Calculated properties

Crystal & System & Method & Remark & Result \\
\hline
gas-phase bond fission of PtO$_{3}$ yielding PtO$_{2}$ + O & - & PBE0-D3(BJ)//ωB97X-D3(BJ) & not checked against measurements & BDE(0 K) 2.66 eV \\
dissociative electron ionisation of an isolated InOF molecule giving neutral InF, O⁺ and 2 outgoing electrons & - & CCSD(T)//ωB97X-D3(BJ) & not checked against measurements & thermodynamic energy threshold E$_{thr}$ at 0 K 15.53 eV \\
Rh(cyclo[C(CHCH3)CHCHCHCH]) adsorbed on Rh(111) precovered with 4.0 N per nm² & 1.01 nm² cell & rev-vdW-DF2 & - & net QTAIM charge on the adsorbate 0.44 e; ΔWF on adsorption -1.43 eV; harmonic ν$_{max}$ of the adsorbate 3154 cm⁻¹ \\
freestanding Al$_{2}$O$_{3}$ thin film with (100) surfaces and 6 cation layers derived from the bulk θ structure (C2/m) & indexing cell 11.8 × 2.9 × 5.6 Å, surface cell 2×1, HCl coverage per face: 2 per 33 Å² & r2SCAN+rVV10 & not checked against measurements & avg. cation Bader charge, cation layer no. 1 from surface, avg. of both faces 2.50 e; avg. cation Bader charge, cation layer no. 2 from surface, avg. of both faces 2.50 e; avg. cation Bader charge, cation layer no. 3 from surface, avg. of both faces 2.50 e \\
conversion of surface-bound cyclo[C(O)CH$_{2}$CHCHCHCH$_{2}$CH$_{2}$CH] to cyclo[C(O)CH$_{2}$CHCHCHCHCH$_{2}$CH] by O adatoms, with OH* as co-product, on Cu(111) & - & r2SCAN+rVV10//rev-vdW-DF2 & the same calculation in rev-vdW-DF2 missed its lab check & E$_{act}$ vs. separately adsorbed reactants 0.61 eV \\
GeH$_{4}$ adsorbed on monolayer WSe$_{2}$ (freestanding) & non-dissociative adsorption, θ = 0.66 nm⁻² & r2SCAN+rVV10 & - & net atoms-in-molecules (Bader) charge on the adsorbate 0.00 e; adsorption-induced vacuum level shift -0.02 eV \\
CH$_{2}$CCHCCH$_{2}$ adsorbate on the Al/Rh-terminated RhAl(110) facet & - & r2SCAN+rVV10//rev-vdW-DF2 & the same calculation in rev-vdW-DF2 missed its lab check & E$_{form}$ using CH$_{4}$ gas and H$_{2}$ gas as references 5.95 eV \\
gas-phase reaction InH2Ph → InH + C6H6 & - & r2SCAN-D4//PBE0-D3(BJ) & not checked against measurements & ΔH‡ (298 K), one step 205.6 kJ mol⁻¹ \\